At the r²SCAN level, monoclinic TaTmSr2O6 (P21/c) (T = 600 K) shows a phonon thermal conductivity along the a axis of 2.0 W/(m K), a lattice thermal conductivity κl in the b direction of 1.9 W/(m K) and a LTC along the c-axis of 2.0 W/(m K).

At the r²SCAN level, spinel MgRh2O4 (Fd-3m) (remark: without LO-TO splitting) shows an ω_max(Γ) of 622 cm-1.

At the r2SCAN with spin–orbit coupling level, holes in tetragonal Ca2OTe (P4/nmm) shows a thermopower at 900 K for a doping level of 1e+18 cm⁻³ of 678 uV/K, a thermopower at 900 K for a doping level of 1e+19 cm⁻³ of 480 uV/K, a thermopower at 900 K for a doping level of 1e+20 cm⁻³ of 284 uV/K and a thermopower at 900 K for a doping level of 1e+21 cm⁻³ of 111 uV/K.

At the r2SCAN+rVV10 level, orthorhombic C8H5KO4 (Pca21) shows a mean K on-site force constant of 43 N/m, a mean H on-site force constant of 218 N/m, a mean C on-site force constant of 805 N/m and a mean O on-site force constant of 444 N/m.

According to HSE06 with spin–orbit coupling, holes in monoclinic titanium niobate (TiNb2O7) (Cm) (remark: The holes are so heavy that they may hop rather than move in bands, which the calculation assumes) has a (PF/τ)_max (300 K) of 9.2 ×10¹⁰ W/(m K² s), a (PF/τ)_max (600 K) of 14 ×10¹⁰ W/(m K² s) and a (PF/τ)_max (900 K) of 17 ×10¹⁰ W/(m K² s).

At the r2SCAN with spin–orbit coupling level, holes in LaSiO3F (P-62c) shows a (PF/τ)_max (300 K) of 14 ×10¹⁰ W/(m K² s), a (PF/τ)_max (600 K) of 27 ×10¹⁰ W/(m K² s) and a (PF/τ)_max (900 K) of 28 ×10¹⁰ W/(m K² s).

According to r²SCAN, hexagonal octalithium silicate (Li8SiO6) (P63cm) (T = 600 K) has a lattice thermal conductivity along the a axis within a single 100 nm grain of 4.0 W/(m K), a grain-interior phonon thermal conductivity parallel to b at 100 nm grain size of 4.0 W/(m K) and an intragrain lattice thermal conductivity along c for a grain size of 100 nm of 3.5 W/(m K).

According to r²SCAN, triclinic GaInZnSeS3 (P1) (remark: signs depend on the cell's orientation) has an electro-optical coefficient r52 of 3.28 pm/V, an electro-optical coefficient r41 of 3.27 pm/V, an electro-optical coefficient r63 of 2.95 pm/V, an electro-optical coefficient r43 of 0.47 pm/V, an electro-optical coefficient r51 of -0.46 pm/V and an electro-optical coefficient r22 of 0.43 pm/V.

At the r²SCAN level, V2Ta Laves phase (Fd-3m) shows a main Raman peak position of 155 cm-1.

At the r²SCAN level, tetragonal AlZnBS4 (I-4) shows a highest polar LO phonon frequency of 681 cm-1.

At the HSE06 with spin–orbit coupling level, holes in orthorhombic Mg2OSe (Pmmn) shows a thermopower at 600 K for a doping level of 1e+18 cm⁻³ of 670 uV/K, a thermopower at 600 K for a doping level of 1e+19 cm⁻³ of 472 uV/K, a thermopower at 600 K for a doping level of 1e+20 cm⁻³ of 274 uV/K and a thermopower at 600 K for a doping level of 1e+21 cm⁻³ of 78 uV/K.

According to r2SCAN+rVV10, triclinic PdSe6Br2 (P-1) has a mean phonon frequency ⟨ω⟩ for Pd atoms of 146 cm-1, a mean phonon frequency ⟨ω⟩ for Se atoms of 145 cm-1 and a mean phonon frequency ⟨ω⟩ for Br atoms of 100 cm-1.